1. a-InGaZnO4, O atom (bonded to 2 In, 1 Ga and 1 Zn; to 1 In, 1 Ga and 1 Zn without the defect; 3.55 Å from the defect) at an O vacancy (charge +2; the missing O was bonded to 1 Ga and 2 Zn; nearest metals Zn at 2.0 Å, Zn at 2.0 Å, Ga at 2.6 Å, Ga at 2.9 Å and In at 3.7 Å): r2SCAN (remark: not checked against measurements; a learned potential made the glass; includes a lasting rearrangement of the glass; without the cell's charged background, about 0.2 eV higher per unit of positive charge; with the core hole its sign may differ) initial-state ΔBE(O 1s) vs. the O mean in the defect-free film 0.40 eV, O 1s binding energy shift in the initial-state approximation, relative to the same atom without the defect 0.19 eV